A 2D sheet of diantimony trisulfide (Sb₂S₃) was studied in PBE+D3(BJ), where its electron affinity equals 4.28 eV. A sheet of AlBAs2 was studied in r²SCAN, where its electron affinity equals 3.48 eV. A 2D sheet of Sb₂SSeTe was studied in PBE (remark: doubtful), where its electron affinity equals 5.02 eV. A sheet of InS (-2.4% uniaxial strain along a shortest lattice vector) was studied in AM05, where its electron affinity equals 4.33 eV. A 2D sheet of Bi₂Te₂Se (under an in-plane biaxial strain of +0.8%) was studied in PBE0@PBE, where its electron affinity equals 4.22 eV. A sheet of BiScSeTe2 (+4.8% uniaxial strain along a shortest lattice vector, other dimensions held) was studied in AM05, where its electron affinity equals 4.78 eV. Within PBE0@PBE, a 2D sheet of Al₂SeS (remark: doubtful) is found to have an electron affinity of 3.43 eV. A 2D sheet of CdTeMoO₆ was studied in PBE, where its electron affinity equals 4.62 eV. Within r²SCAN, a 2D sheet of AgBiPCl (under an in-plane biaxial strain of -1%) (remark: doubtful) is found to have an electron affinity of 3.54 eV. Within r²SCAN, a sheet of BeSiCS (remark: doubtful) is found to have an electron affinity of 4.28 eV. Within LDA, a 2D sheet of germanium(II) selenide (GeSe) (uniaxial strain ε_xx = +0.75%, x ∥ shortest lattice vector) is found to have an electron affinity of 3.59 eV. Within HSE06@PBE, a sheet of BiSbS3 is found to have an electron affinity of 5.10 eV. A sheet of Hf2ZrS2Se4 (+2% biaxial strain in its plane) was studied in PBE, where its electron affinity equals 5.02 eV. Within PW91, a sheet of Sn3GeSSe7 is found to have an electron affinity of 5.54 eV. Within r²SCAN, a 2D sheet of GeBiScTe₄ (remark: doubtful) is found to have an electron affinity of 4.99 eV. Within LDA, a 2D sheet of Sb₂Ge₃O₉ (uniaxial strain ε_yy = +0.5%, y in-plane and ⊥ shortest lattice vector) is found to have an electron affinity of 2.55 eV.